Simulation summary

PBE0-D3(BJ)//ωB97X-D3(BJ) predicts that the product complex of the vapor-phase ligand redistribution WO2Cl2 + Al(CH3)3 → WO2(CH3)Cl + Al(CH3)2Cl (singlet spin state) (remark: not checked against measurements) has an enthalpy relative to the separated reactants at 298 K of -161.3 kJ/mol.
r2SCAN meta-GGA predicts that a Zn atom (bonded to 4 O at 1.96 to 2.04 Å) in amorphous In-Zn oxide (In:Zn = 1:5) (defect-free, quenched sample 1) (remark: such values missed their lab check; a learned potential made the glass) has a ⁶⁷Zn quadrupolar coupling constant C_Q of 25.3 MHz and an asymmetry parameter η of the electric field gradient tensor of 0.44.
harmonic transition-state theory on RPBE//rev-vdW-DF2 predicts that SiHF2* → SiF2* + H* on the Si-terminated NbSi2(10-12) surface has a log10 of the rate constant of the forward reaction in s⁻¹ at 200 °C of 11.2, a log10 of the rate constant of the forward reaction in s⁻¹ at 300 °C of 11.5, a log10 of the rate constant of the forward reaction in s⁻¹ at 400 °C of 11.8 and a log10 of the site-normalized backward rate constant in s⁻¹ at unit coverages, 300 °C of 8.6.
r2SCAN meta-GGA gives a vanadium interstitial in Si (defect charge +2, spin magnetic moment 3 μB) a nearest-neighbor V–Si distance (4 Si atoms) of 2.46 angstrom, a longitudinal force constant ΦL(V–Si) for the 4 Si atoms nearest to V of 4.8 eV/Å², a 5th to 10th shortest V–Si interatomic distance of 2.75 angstrom and a bond-stretching force constant k between V and its 5th through 10th closest Si atoms of 2.1 eV/Å².